DFT results

The band of the O-H stretch of weakly hydrogen-bonded OH bonded to Si (mixed with the O-H stretch of OH bonded to Si; the higher in wavenumber of 2 such; one mode per cell) at the reacting site after the step O-SiMe3* + AlMe3 → O-AlMe2* + SiMe4 (earlier: SiMe3(NMe2) binds at O-H and loses NMe2 as HNMe2) on Q³ α-cristobalite SiO2(101) surface (4.9 SiOH nm⁻²) (cell area 1.6 nm²) was studied in DFT (PBEsol) (remark: such values missed their lab check in r2SCAN+rVV10; the product may have lower forms), where its harmonic normal-mode frequency equals 3616 cm⁻¹.